Calculated properties

compound  space group  case  theory  result
CdIn2  Fm-3m  -  WC  density of states within about 0.2 eV of the Fermi energy 0.381 states/eV per atom
GaBO3  R-3c  on the lattice of LuBO3  HSE06@PBE  computed electronic band gap 2.77 eV